First-principles data

## PdNb2Te6, tin substitutional on niobium (SnNb) in a sheet, 1 in 6
PBEsol results
density of states N(E) averaged over approximately EF ± 0.4 eV: 0.430 states/eV per atom

## Hf3Zr4VN8 (space group No. 166), neutral nitrogen monovacancy (v_N) (next to 3 Hf and 3 Zr), 32-atom cell, from the pure elements
r²SCAN results
ΔEf: 3.6 eV

## WSTe, isolated sheet
MS0 results
electron affinity χ: 3.7 eV

## YFe6Ga6 (space group No. 71), neutral iron monovacancy (VFe) (site 2 of 2), 26-atom cell, from the pure elements
r²SCAN results
remark: doubtful
ΔEf: 1.9 eV

## NpOI (space group No. 129), isolated sheet, 1 layer
rVV10 results
remark: doubtful
vacuum work function: 3.9 eV

## Y3Ir2Pd (space group No. 12), nickel substitutional on palladium (NiPd), 1 in 4
r²SCAN results
a-axis length: 4.902 Å
b-axis length: 14.71 Å
unit-cell parameter c: 3.363 Å
average distance from the dopant site to its 14 nearest neighbors: 3.161 Å
per-atom volume change ΔV/V0: -0.764 %

## NbSi2C3 (space group No. 44)
PET-OMat-S (machine-learned potential) results
lowest optical-branch frequency at the BZ center (negative for an imaginary mode): 173.4 cm⁻¹

## Zr2Ru12Si7 (space group No. 174), sodium substitutional on zirconium (NaZr) (18-fold site), 1 in 4
vdW-DF3-opt2 results
remark: doubtful: it includes the strain energy of another functional's geometry
ΔE_sub: 3.3 eV

## Ni2Pt2Ag5 (space group No. 71)
SevenNet-l3i5 (machine-learned potential) results
V/N: 16 Å³ per atom

## PtAu4Ag (110) (space group No. 36), 8.4 Å film
EAM (force field) results
surface energy per unit area: 1.3 J/m^2

## Mo2C (space group No. 58), neutral carbon monovacancy (VC), 24-atom cell, Mo-rich
PBEsol results
ΔEf: 0.7 eV

## RbNa2Au3Sb2 (space group No. 166)
r²SCAN results
direction-averaged hole mass mh (harmonic mean): 0.150 m_e

## KCl2 (space group P-1)
PET-MAD-S 1.6 (machine-learned potential) results
V/N: 32 Å³ per atom

## Cu5Ge (100) (space group No. 12), 11.4 Å film
LDA results
computed E_gap: 0.0 eV

## Sc4ZnS2 (space group P21/m), Cl substituting for S, 1 in 8
SG4 results
density of states N(E) averaged over approximately EF ± 0.4 eV: 0.688 states/eV per atom

## AuGeP2 (space group No. 122), neutral germanium-on-phosphorus antisite defect (GeP), 32-atom cell, from the pure elements
r2SCAN+D3(BJ) results
remark: doubtful: it includes the strain energy of another functional's geometry
ΔEf: 0.2 eV

## Ca2LaRh (110) (space group No. 63), 7.5 Å film
r²SCAN results
vacuum work function: 2.8 eV

## BaPbI, neutral lead monovacancy (VPb) in a sheet, 24-atom cell
r²SCAN results
separation of the outermost nuclei along the surface normal: 9.103 Å
average displacement of first-nearest-neighbor atoms away from the defect site: -0.494 Å
max. displacement of host atoms: 0.548 Å

## UNi2Ge2 (space group I4/mmm), Y substituting for U, 1 in 6
PBEsol results
a-axis length: 4.014 Å
unit-cell parameter c: 9.576 Å
average distance from the dopant site to its 16 nearest neighbors: 3.122 Å
per-atom volume change ΔV/V0: 0.247 %

## TiCoGe2 (100) (space group No. 129), 3.7 Å film
HSE06 results
remark: doubtful: it includes the strain energy of another functional's geometry
surface energy per unit area: 1.5 J/m^2

## Zr2PbO2 (space group No. 139), hafnium substitutional on zirconium (HfZr), 25% Hf
r²SCAN results
remark: doubtful
average distance from the dopant site to its 4 nearest neighbors: 2.116 Å

## Cu2GeSSe2 (space group Imm2)
BLYP results
remark: doubtful: it includes the strain energy of another functional's geometry
E_form: -0.2 eV/atom

## Ta2AlO6 (001) (space group No. 136), 8.9 Å film
r²SCAN results
surface energy per unit area: 2.3 J/m^2

## RhZnSn (110) (space group No. 216), 4.3 Å film
HSE06 results
remark: doubtful: it includes the strain energy of another functional's geometry
surface energy per unit area: 1.1 J/m^2